DFT results

When In₂S₄Te (space group C2/m, no. 12) is calculated with PET-OMat-S+D3(BJ) (machine-learned potential), the bulk modulus is 19 GPa. When BaMn₄P₄Y (space group P4/mmm, no. 123) is calculated with SevenNet-l3i5 (machine-learned potential), the lowest ω_opt(Γ) (< 0 if imaginary) is 70.64 cm⁻¹. When Sb₂Se₄SnTe (space group P1, no. 1) is calculated with PET-OMAD-S+D3(BJ) (machine-learned potential), the ΔHf is -0.07 eV atom⁻¹. When HfMo₂N₂Ti (space group Pm, no. 6) is calculated with LAK (remark: doubtful: it includes the strain energy of another functional's geometry), the ΔHf is -0.87 eV atom⁻¹. When C40 tantalum disilicide (space group P6₄22, no. 181) (ε_biax = +1.5% in the (0001) plane) is calculated with SCAN, the average DOS within approximately ±0.2 eV of the Fermi level is 0.326 states/eV per atom. We ran SOGGA on Co₂NiPt (space group Amm2, no. 38) (ε_biax = -1.5% in the (100) plane) and found that its largest on-site spin moment is 1.760 μB. We ran r2SCAN0 on CsH₄PtRb (space group I4̄m2, no. 119) (uniaxial strain ε = +1% along [100]) and found that its calculated minimum direct band gap is 4.599 eV. We ran DFT (r2SCAN) on C₄CoCsO₄ (space group I4̄, no. 82) and found that its volume is 18.4 Å^3/atom.